aqueous conversion of [In(HPO4)(H2O)5]⁺ (octahedral, singlet, ligand bound by 1 phosphoryl O, protonated at phosphoryl O) to [In(HPO4)(H2O)6]⁺ (pentagonal bipyramidal, singlet, ligand bound by 1 phosphoryl O, protonated at phosphoryl O), balanced by liquid water; ligand, in any protonation state: phosphate / LC-ωPBE-D3(BJ)/SMD//B3LYP-D4 with no outer waters (remark: not checked against measurements) / standard Gibbs energy difference (products − reactants) at 25 °C: 29.9 kJ mol⁻¹
aqueous conversion of [Ti(SO4)2(H2O)4] (pentagonal bipyramidal, singlet, ligand bound by 3 sulfuryl O) to [Ti(HSO4)2(OH)2(H2O)2] (octahedral, singlet, ligand bound by 2 sulfuryl O, protonated at sulfuryl O ×2), balanced by liquid water; ligand, in any protonation state: sulfate / ωB97M-V/SMD//B3LYP-D4 with no outer waters (remark: not checked against measurements) / standard Gibbs energy difference (products − reactants) at 25 °C: -2.5 kJ mol⁻¹
aqueous conversion of [NiF(OH)(H2O)4] (octahedral, triplet) to [NiF(OH)(H2O)3] (square pyramidal, triplet), balanced with H2O(l) / ωB97M-V/SMD//B3LYP-D4 with no outer waters (remark: not checked against measurements) / standard Gibbs energy difference (products − reactants) at 25 °C: 11.5 kJ mol⁻¹
the aqueous conversion of [MoO2(H3SiO4)2(OH)]⁻ (trigonal bipyramidal, singlet, ligand bound by 2 O, protonated at O ×6) to [MoO2(H2SiO4)(H3SiO4)]⁻ (trigonal bipyramidal, singlet, ligand bound by 3 O, protonated at O ×5), balanced by liquid water; ligand, in any protonation state: silicate / LC-ωPBE-D3(BJ)/SMD//B3LYP-D4 with no outer waters (remark: not checked against measurements) / standard Gibbs energy difference (products − reactants) at 25 °C: -6.0 kJ mol⁻¹
aqueous conversion of [Ge(H2PO4)(OH)3(H2O)] (trigonal bipyramidal, singlet, ligand bound by 1 phosphoryl O, protonated at phosphoryl O ×2) to [Ge(H2PO4)(OH)3] (tetrahedral, singlet, ligand bound by 1 phosphoryl O, protonated at phosphoryl O ×2), balanced by liquid water; ligand, in any protonation state: phosphate / ωB97M-V/SMD//B3LYP-D4 with no outer waters (remark: not checked against measurements) / standard Gibbs energy difference (products − reactants) at 25 °C: -2.6 kJ mol⁻¹
the aqueous conversion of [Hf(C6H5O7)(OH)2(H2O)2]⁻ (capped octahedral, singlet, ligand bound by 1 alcohol O and 2 carboxyl O, protonated at carboxyl O) to [Hf(C6H6O7)(OH)3(H2O)]⁻ (octahedral, singlet, ligand bound by 1 alcohol O and 1 carboxyl O, protonated at carboxyl O ×2), balanced by liquid water; ligand, in any protonation state: citrate / LC-ωPBE-D3(BJ)/SMD//B3LYP-D4 with no outer waters (remark: not checked against measurements) / standard Gibbs energy difference (products − reactants) at 25 °C: 4.7 kJ mol⁻¹
the aqueous conversion of [Al(C4H4O6)(H2O)4]⁺ (octahedral, singlet, ligand bound by 1 alcohol O and 1 carboxyl O, protonated at alcohol O and carboxyl O) to [Al(C4H4O6)(H2O)5]⁺ (octahedral, singlet, ligand bound by 1 carboxyl O, protonated at alcohol O ×2), balanced by liquid water; ligand, in any protonation state: L-tartrate / r2SCAN-D4/SMD//B3LYP-D4 with no outer waters (remark: not checked against measurements) / standard Gibbs energy difference (products − reactants) at 25 °C: 13.8 kJ mol⁻¹
aqueous conversion of [In(C6H4O2)(OH)(H2O)3] (octahedral, singlet, ligand bound by 2 phenolic O) to [In(C6H4O2)(OH)(H2O)2] (trigonal bipyramidal, singlet, ligand bound by 2 phenolic O), balanced by liquid water; ligand, in any protonation state: catecholate / LC-ωPBE-D3(BJ)/SMD//B3LYP-D4 with no outer waters (remark: not checked against measurements) / standard Gibbs energy difference (products − reactants) at 25 °C: 9.7 kJ mol⁻¹
aqueous conversion of [Zr(C2H4NO2)2(OH)2(H2O)] (capped octahedral, singlet, ligand bound by 2 amine N and 2 carboxyl O) to [Zr(C2H4NO2)(C2H5NO2)(OH)3] (octahedral, singlet, ligand bound by 1 amine N and 2 carboxyl O, protonated at amine N), balanced by liquid water; ligand, in any protonation state: glycinate / ωB97M-V/SMD//B3LYP-D4 with no outer waters (remark: not checked against measurements) / standard Gibbs energy difference (products − reactants) at 25 °C: 5.2 kJ mol⁻¹
the aqueous conversion of [Co(C3H6NO2)(H2O)4]⁺ (octahedral, quartet, ligand bound by 1 amine N and 1 carboxyl O) to [Co(C3H6NO2)(H2O)3]⁺ (trigonal bipyramidal, quartet, ligand bound by 1 amine N and 1 carboxyl O), balanced by liquid water; ligand, in any protonation state: β-alaninate / ωB97M-V/SMD//B3LYP-D4 with no outer waters (remark: not checked against measurements) / standard Gibbs energy difference (products − reactants) at 25 °C: 16.7 kJ mol⁻¹
aqueous conversion of [Hg(NH3)2(H2O)3]²⁺ (trigonal bipyramidal, singlet) to [Hg(NH3)2(H2O)]²⁺ (T-shaped, singlet), balanced with H2O(l) / LC-ωPBE-D3(BJ)/SMD//B3LYP-D4 with no outer waters (remark: not checked against measurements) / standard Gibbs energy difference (products − reactants) at 25 °C: -12.2 kJ mol⁻¹
the aqueous conversion of [Hf(NH2O)(OH)(H2O)5]²⁺ (distorted dodecahedral, singlet, ligand bound by 1 O on N and 1 amine N) to [Hf(NH2OH)(OH)2(H2O)3]²⁺ (octahedral, singlet, ligand bound by 1 O on N, protonated at amine N), balanced by liquid water; ligand, in any protonation state: hydroxylamine / r2SCAN-D4/SMD//B3LYP-D4 with no outer waters (remark: not checked against measurements) / standard Gibbs energy difference (products − reactants) at 25 °C: 1.1 kJ mol⁻¹